Simulation summary

With PBE+D3(BJ), we obtain for VPtS2Se2 in P-3m1 (-0.8% biaxial strain in the (0001) plane) an average DOS within approximately ±0.4 eV of the Fermi level of 0.462 states/eV per atom, a spin polarization near E_F of 60.33 %, a largest local magnetic moment (spin contribution) of 1.248 μB, a total energy per atom referenced to zero strain of 0.755 meV per atom and an average of the two in-plane principal stresses (tension taken as positive) of -0.937 GPa. With DFT (PBEsol), we obtain for GaAl2N2As in Cm an average DOS within approximately ±0.4 eV of the Fermi level of 0.091 states/eV per atom. With PBE+D3(BJ), we obtain for Hg2Sb2Te5 in P-3m1 (P-3m1-ordered, unlike-pair fraction 43%) an average DOS within approximately ±0.4 eV of the Fermi level of 0.418 states/eV per atom. With DFT-LDA, we obtain for WMo6CrN8 in Pm (biaxially strained by -2% in the (001) plane) an average DOS within approximately ±0.4 eV of the Fermi level of 0.437 states/eV per atom, a total energy per atom referenced to zero strain of 19.61 meV per atom and an average of the two in-plane principal stresses (tension taken as positive) of -16.93 GPa.